Computed values

PBEsol on HSE06 geometries gives the point defect Mg_{Si} in 4H-silicon carbide (4H polytype, charge -1, spin 1/2, on the quasi-cubic site of Si, about Cs symmetry, nucleus: C with 4 Si at 1.88 to 1.89 Å, 2.97 Å from the atom with the most spin, mean of 2 alike) (remark: a mean over unlike nuclei or directions) an isotropic HFCC for ¹³C of 1.68 MHz, a dipolar ¹³C hyperfine coupling constant T (A∥ = a_iso + 2T) of 1.60 MHz and a Voronoi spin population of the atom of 0.013 electrons.